First-principles data

Within binary-encounter-Bethe (BEB) theory on Hartree-Fock orbitals with an ωB97M-V threshold, gaseous ScH2(NH2) (name: amidodihydridoscandium) (remark: not checked against measurements; Hartree-Fock's electronic state may differ from DFT's) is found to have a total ionization cross section at an incident electron energy of 10 eV of 0.0748 Å², a total ionization cross section at an incident electron energy of 12 eV of 0.715 Å², a total ionization cross section at an incident electron energy of 15 eV of 1.98 Å², a total ionization cross section at an incident electron energy of 20 eV of 3.82 Å², a total ionization cross section at an incident electron energy of 30 eV of 5.94 Å² and a total ionization cross section at an incident electron energy of 50 eV of 7.32 Å². Within binary-encounter-Bethe (BEB) theory on Hartree-Fock orbitals with an ωB97M-V threshold, gaseous TeH(SiMe3) (name: hydrido(trimethylsilyl)tellurium) (remark: not checked against measurements) is found to have a total ionization cross section at an incident electron energy of 10 eV of 0.681 Å², a total ionization cross section at an incident electron energy of 12 eV of 1.74 Å², a total ionization cross section at an incident electron energy of 15 eV of 3.83 Å², a total ionization cross section at an incident electron energy of 20 eV of 8.06 Å², a total ionization cross section at an incident electron energy of 30 eV of 13.5 Å² and a total ionization cross section at an incident electron energy of 50 eV of 17.3 Å². gaseous AlCl(OSiH3) (name: chloro(siloxo)aluminium) was studied in binary-encounter-Bethe (BEB) theory on Hartree-Fock orbitals with an ωB97M-V threshold (remark: not checked against measurements), where its total ionization cross section at an incident electron energy of 10 eV equals 0.233 Å², its total ionization cross section at an incident electron energy of 12 eV equals 0.519 Å², its total ionization cross section at an incident electron energy of 15 eV equals 1.73 Å², its total ionization cross section at an incident electron energy of 20 eV equals 4.44 Å², its total ionization cross section at an incident electron energy of 30 eV equals 8.06 Å² and its total ionization cross section at an incident electron energy of 50 eV equals 10.7 Å². Within binary-encounter-Bethe (BEB) theory on Hartree-Fock orbitals with an ωB97M-V threshold, gaseous AlCpH2 (name: (cyclopentadienyl)dihydridoaluminium) (remark: not checked against measurements) is found to have a total ionization cross section at an incident electron energy of 10 eV of 0.359 Å², a total ionization cross section at an incident electron energy of 12 eV of 1.18 Å², a total ionization cross section at an incident electron energy of 15 eV of 2.79 Å², a total ionization cross section at an incident electron energy of 20 eV of 5.89 Å², a total ionization cross section at an incident electron energy of 30 eV of 10.4 Å² and a total ionization cross section at an incident electron energy of 50 eV of 13.8 Å². Within binary-encounter-Bethe (BEB) theory on Hartree-Fock orbitals with an ωB97M-V threshold, gaseous InHF (name: fluorohydridoindium) (remark: not checked against measurements) is found to have a total ionization cross section at an incident electron energy of 10 eV of 0.148 Å², a total ionization cross section at an incident electron energy of 12 eV of 0.378 Å², a total ionization cross section at an incident electron energy of 15 eV of 0.830 Å², a total ionization cross section at an incident electron energy of 20 eV of 1.85 Å², a total ionization cross section at an incident electron energy of 30 eV of 3.23 Å² and a total ionization cross section at an incident electron energy of 50 eV of 4.69 Å². Within binary-encounter-Bethe (BEB) theory on Hartree-Fock orbitals with an ωB97M-V threshold, gaseous SiEt4 (name: tetraethylsilane) (remark: not checked against measurements) is found to have a total ionization cross section at an incident electron energy of 10 eV of 0.164 Å², a total ionization cross section at an incident electron energy of 12 eV of 1.08 Å², a total ionization cross section at an incident electron energy of 15 eV of 3.23 Å², a total ionization cross section at an incident electron energy of 20 eV of 9.09 Å², a total ionization cross section at an incident electron energy of 30 eV of 17.6 Å² and a total ionization cross section at an incident electron energy of 50 eV of 24.6 Å². Within binary-encounter-Bethe (BEB) theory on Hartree-Fock orbitals with an ωB97M-V threshold, gaseous NbFCl3 (name: trichlorofluoroniobium) (remark: not checked against measurements; Hartree-Fock's electronic state may differ from DFT's) is found to have a total ionization cross section at an incident electron energy of 10 eV of 0.131 Å², a total ionization cross section at an incident electron energy of 12 eV of 0.287 Å², a total ionization cross section at an incident electron energy of 15 eV of 1.10 Å², a total ionization cross section at an incident electron energy of 20 eV of 4.21 Å², a total ionization cross section at an incident electron energy of 30 eV of 8.58 Å² and a total ionization cross section at an incident electron energy of 50 eV of 12.3 Å². gaseous GeMe(NH2) (name: amido(methyl)germanium) was studied in binary-encounter-Bethe (BEB) theory on Hartree-Fock orbitals with an ωB97M-V threshold (remark: not checked against measurements), where its total ionization cross section at an incident electron energy of 10 eV equals 0.387 Å², its total ionization cross section at an incident electron energy of 12 eV equals 0.993 Å², its total ionization cross section at an incident electron energy of 15 eV equals 2.11 Å², its total ionization cross section at an incident electron energy of 20 eV equals 4.21 Å², its total ionization cross section at an incident electron energy of 30 eV equals 7.02 Å² and its total ionization cross section at an incident electron energy of 50 eV equals 9.07 Å².